First-principles data

tetragonal InGaAl2N4 [I-42m, no. 121], magnesium on the aluminum site, 1 out of 8 by SOGGA (remark: doubtful: it includes the strain energy of another functional's geometry) => substitution energy E_sub 2.99 eV
orthorhombic SnSi5C6 [Pmm2, no. 25], bismuth on the tin site, 1 out of 6 by MACE-MPA-0 (machine-learned potential) => substitution energy E_sub 2.08 eV
In3GaSe4 [Pmm2], Sn substituting for Ga, 1 in 4 by r2SCAN+D3(BJ) (remark: doubtful) => substitution energy E_sub 1.28 eV
tetragonal KNa2VO4 [I-42m, no. 121], mercury on the sodium site, 1 out of 8 by DFT (PBEsol) => substitution energy E_sub 3.56 eV